First-principles data

Compound  System  Functional  Remark  Result
(V_N + F) near the interface of GaN(0001) with overlying Al2SiO5  1.5 Å deep in GaN, interface 1, Ga-face (0001) GaN/Al2SiO5  DFT-r2SCAN  one site in one model; the defect moves or rebonds away from this site; its depth differs with its charge; not checked against measurements  energy released on binding a free F atom with the Fermi level at the bottom of the GaN conduction band 4.89 eV
Ga dangling bond with N_3 back-bonding and an added F, near the Si3N4/GaN interface on the polar faces  0.6 Å deep in GaN, interface 1, Ga-face (0001) GaN/Si3N4  DFT-HSE06  one site in one model; the site was built around H, so may be tight; a lower structure may be missing; not checked against measurements  binding energy with respect to atomic F (positive = exothermic binding), q = 0 → 0 5.60 eV; E_b vs. free F atom (E_F = E_V of GaN, positive when bound) 3.04 eV; F removal energy referenced to the free atom at E_F = (E_c + E_v)/2 of GaN (positive if bound) 4.65 eV; energy released on binding a free F atom with the Fermi level at the bottom of the GaN conduction band 5.50 eV
Ga dangling bond with N_3 back-bonding and an added F, near the Si3N4/Al0.25Ga0.75N interface on the polar faces  0.6 Å inside Al0.25Ga0.75N from interface 1, where its (0001) metal face meets Si3N4  DFT-HSE06  one site in one model; the site was built around H, so may be tight; a lower structure may be missing; the passivant also bonds to other atoms; not checked against measurements  binding energy with respect to atomic F (positive = exothermic binding), q = 0 → 0 6.13 eV; F removal energy referenced to the free atom at E_F = (E_c + E_v)/2 of Al0.25Ga0.75N (positive if bound) 5.11 eV
O vacancy with added F near the interface of amorphous Al2O3 on monolayer MoS2  depth in a-Al2O3 = 1.5 Å, relative to interface 1  HISS  one site in one model; not checked against measurements  binding energy with respect to atomic F (positive = exothermic binding), q = +1 → +1 7.62 eV
near-interface V_O–F defect in the a-Al2O3/β-Ga2O3(-201) stack  depth in a-Al2O3 = 3.1 Å, relative to interface 1  DFT-r2SCAN  one site in one model; a lower structure may be missing; not checked against measurements  binding energy (positive if bound) relative to a free F atom (Fermi level at the VBM of β-Ga2O3) 3.38 eV; binding energy (positive if bound) relative to a free F atom (Fermi level at mid-gap of β-Ga2O3) 4.89 eV; binding energy (positive if bound) relative to a free F atom (Fermi level at the CBM of β-Ga2O3) 6.40 eV
O vacancy with added F near the interface of amorphous HfO2 on monolayer WS2  depth in a-HfO2 = 1.1 Å, relative to interface 1  HISS  one site in one model; the defect moves or rebonds away from this site; a lower structure may be missing; not checked against measurements  binding energy of F relative to the free atom (positive = bound), Fermi energy at the valence band edge of monolayer WS2 3.52 eV; energy to remove the bound F as a free atom, with E_F at mid-gap in monolayer WS2 4.60 eV; energy to remove the bound F as a free atom, with E_F at the CBM of monolayer WS2 5.68 eV
Sn on Ga's site with added F near the interface of amorphous HfO2 on amorphous InGaZnO4  1.1 Å into the amorphous InGaZnO4 from interface 1  HISS  one site in one model; a lower state of another sort isn't counted; the passivant doesn't stay bonded at the defect; includes a wider rearrangement of the stack; not checked against measurements  E_b(F) at E_F = E_V of a-InGaZnO4 (vs. free F atom, E_b > 0 means bound) 4.93 eV; E_b(F) at E_F = midgap of a-InGaZnO4 (vs. free F atom, E_b > 0 means bound) 3.16 eV
an O vacancy with added F near the interface of Al2O3 on In-terminated InAs(001)  0.4 Å into the amorphous Al2O3 from interface 1, the upper cation-terminated (001) face of InAs against Al2O3  DFT-HSE06  one site in one model; includes a wider rearrangement of the stack; not checked against measurements  binding energy with respect to atomic F (positive = exothermic binding), q = +1 → +1 6.07 eV
defect complex of C_O and F near the interface of amorphous SiO2 on amorphous InGaZnO4  depth in a-InGaZnO4 = 1.7 Å, relative to interface 1  HISS  one site in one model; includes a wider rearrangement of the stack; not checked against measurements  binding energy with respect to atomic F (positive = exothermic binding), q = +2 → +2 2.50 eV; binding energy with respect to atomic F (positive = exothermic binding), q = +1 → +1 3.51 eV
interfacial N dangling bond backed by three Ga, with F added, in Al2O3/GaN(0001)  1.3 Å deep in GaN, interface 2, N-face (000-1) GaN/Al2O3  HISS  one site in one model; the site was built around H, so may be tight; a lower structure may be missing; not checked against measurements  binding energy with respect to atomic F (positive = exothermic binding), q = 0 → 0 2.27 eV; E_b vs. free F atom (E_F = E_V of GaN, positive when bound) 2.27 eV
an O vacancy with added F near the interface of Al-doped HfO2/SiO2 on Si(001)  0.5 Å into the amorphous SiO2 from interface 2, the first interface of SiO2 with HfO2  HISS  one site in one model; not checked against measurements  binding energy with respect to atomic F (positive = exothermic binding), q = 0 → 0 3.49 eV
F at an O vacancy near the interface of SiO2 with Si-strained Si0.5Ge0.5(001)  located in Si0.5Ge0.5, interface 1 at a distance of 0.3 Å  HISS  one site in one model; not checked against measurements  binding energy with respect to atomic F (positive = exothermic binding), q = 0 → 0 4.37 eV; E_b vs. free F atom (E_F = E_V of Si0.5Ge0.5, positive when bound) 5.05 eV; F removal energy referenced to the free atom at E_F = (E_c + E_v)/2 of Si0.5Ge0.5 (positive if bound) 4.56 eV; energy released on binding a free F atom with the Fermi level at the bottom of the Si0.5Ge0.5 conduction band 4.61 eV
a Ge dangling bond (backed by three Ge) with added F near the interface of nitrided GeO2 on Ge(001)  0.9 Å into the Ge from interface 2  DFT-HSE06  one site in one model; the site was built around H, so may be tight; a lower structure may be missing; the defect moves or rebonds away from this site; not checked against measurements  binding energy with respect to atomic F (positive = exothermic binding), q = -1 → -1 1.53 eV
Sn on In's site with added F near the interface of amorphous HfO2 on amorphous In2O3  0.3 Å into the amorphous In2O3 from interface 1  DFT-HSE06  one site in one model; includes a wider rearrangement of the stack; not checked against measurements  E_b(F) at E_F = E_V of a-In2O3 (vs. free F atom, E_b > 0 means bound) 3.55 eV; E_b(F) at E_F = midgap of a-In2O3 (vs. free F atom, E_b > 0 means bound) 2.53 eV